Calculated properties

[r2SCAN+rVV10] adsorbed Al monomer on W(110) stretched biaxially by 1.5%: distance to the nearest W atom (at the easiest hop's saddle) = 2.55 Å, height above the clean surface's outermost atom (at the easiest hop's saddle) = 2.06 Å, Bader charge (at the easiest hop's saddle) = 0.74 e, magnitude of its Hirshfeld spin moment (at the easiest hop's saddle) = 0.00 μB
[rev-vdW-DF2] clean TiO2 anatase (101), ordered monolayer of the phosphonic acid C11H23O3P (R-PO(OH)2 → RPO3H* + H*, R = undec-10-enyl, H* on a surface anion), molecular coverage 3.45 nm⁻², 2 per periodic cell (remark: this kind of calculation missed its lab check): monolayer thickness (from the uncoated surface's top atom to the molecules', not counting H) = 11.7 Å
[ωB97X-D3(BJ)] gaseous RhH(C2H4)2(GeH3)(acac), acac: acetylacetonate (remark: a species has a lower, rearranged form): dipole moment = 2.92 D
[r2SCAN on HSE06 geometries] tetragonal strontium titanate (I4/mcm, tetragonal), cobalt dopant on a titanium site (Co_Ti), charge 0, spin 1/2, about C1 symmetry, nucleus: Co with 6 O at 1.82 to 1.95 Å, part of the defect and with the most spin (remark: not checked against measurements; some of the distortion may be the host's own): quadrupole coupling eQVzz/h of ⁵⁹Co = -144 MHz
[transition-state theory on rev-vdW-DF2//r2SCAN+rVV10] H-Ge(100) surface (2×1, 1 H on each dimer atom), etch step Br2(g) → Br (on a further H) + Br (on the site's own Ge and its neighbour Ge), with the surface's Ge-Ge (the named bond) and Ge-H parted, which frees HBr (the first reaction of Br2 near the Ge-Ge dimer bond of (*Ge)2(*GeH)GeBr), simulation box with 1.28 nm² in-plane area (remark: r2SCAN+rVV10 missed its lab check on barriers; another bond may react more easily): log10 of the rate of crossing the barrier in s⁻¹ (from the gas at 1 Torr, per free site, 250 °C) = 4.1, log10 of the rate of crossing the barrier in s⁻¹ (from the gas at 1 Torr, per free site, 600 °C) = 3.5, log10 of the rate constant of crossing the barrier in s⁻¹ (from the adsorbed state, 25 °C) = 8.4, log10 of the rate constant of crossing the barrier in s⁻¹ (from the adsorbed state, 250 °C) = 10.1, log10 of the rate constant of crossing the barrier in s⁻¹ (from the adsorbed state, 600 °C) = 11.1
[r2SCAN+rVV10//rev-vdW-DF2] elementary step *N2H4 → *NH2NH + *H on Ru(0001) in the presence of 1.9 adsorbed MeCp per nm², slab area 1.59 × 10⁻¹⁴ cm² per cell (remark: the same calculation in rev-vdW-DF2 missed its lab check on clean surfaces' barriers; the clean surface's cell may differ in width): energy of the transition state less that on the clean surface, both relative to the gas = 0.41 eV
[DFT-HSE06] sapphire (alumina), silicon-zinc pair (Si_Al–Zn_Al), charge -1, spin 1/2, about C1 symmetry, nucleus: O with 1 Si at 1.74 Å and 3 Al at 1.89 to 2.08 Å, 1.74 Å from the atom with the most spin (remark: this charge is never the stable one): isotropic ¹⁷O hyperfine coupling a = -106 MHz, axial ¹⁷O hyperfine coupling b (A∥ = a + 2b) = -8.00 MHz, net spin on the atom (in its Voronoi cell) = 0.055 electrons, net s spin on the atom (in its PAW sphere) = 0.011 electrons, net p spin on the atom (in its PAW sphere) = 0.033 electrons
[DD-r2SCAN] β-Si3N4 (P63/m), C on Si's site, net spin 0 μB at charge -2 and 1 μB at charge -3 (remark: one charge is never the lowest (negative U); from an extrapolated curve; such values missed their lab check): relaxation energy (charge -3, from the geometry of charge -2) = 3.28 eV
[DFT-r2SCAN] zinc-blende GaAs (F-43m), S on As's site next to a vacancy of Ga, charge 0, C3v symmetry, local vibrational mode: the only one, 2-fold degenerate (remark: the ground state's spin is unsure; another spin is lower in r2SCAN; may lie within the host's longitudinal optical band): share of the mode's kinetic energy (on the defect's S) = 0.75, share of the mode's kinetic energy (on a Ga 2.38 Å from the defect's S, the highest in share of 3 such) = 0.06, share of the mode's kinetic energy (on a Ga 2.38 Å from the defect's S, the 2nd highest in share of 3 such) = 0.05, share of the mode's kinetic energy (on a Ga 2.38 Å from the defect's S, the 3rd highest in share of 3 such) = 0.05
[RPBE] diffusion of the interstitial C along the coincidence interface of Al3Sc(111) with N-terminated wurtzite AlN(000-1), near-coincidence 4:13 cell, rotated through 13.9°, AlN layer under 3.2% and 3.2% in-plane strain (remark: the same calculation in r2SCAN missed its lab check; an idealized interface): segregation energy from the same defect in bulk Al3Sc (negative if bound) = -1.09 eV
[PBE0-D3(BJ)/SMD//B3LYP-D4 with no outer waters and a literature proton hydration energy] the aqueous equilibrium [Co(C2H6O7P2)(H2O)4]⁺ ⇌ [Co(C2H5O7P2)(H2O)3] + H2O + H⁺, ligand, in any protonation state: 1-hydroxyethane-1,1-diphosphonate (remark: the same calculation in ωB97M-V/SMD missed its lab check; the method's mean absolute error on like measurements is 4.1 log units; a ligand is largely a radical, so the oxidation state is only formal): pKa at 25 °C = -7.4
[r2SCAN+rVV10] Pt(111) clean surface, reaction OMe* → H2C=O* + H* (ligand's decomposition on a metal; following MeOH → OMe* + H), slab model with a 1.07 nm² lateral cell (remark: its electronic state is in doubt): Bader charge of the reacting C atom at the transition state = 0.82 e, Bader charge of the reacting O atom at the transition state = -1.07 e, Bader charge of the reacting H atom at the transition state = -0.03 e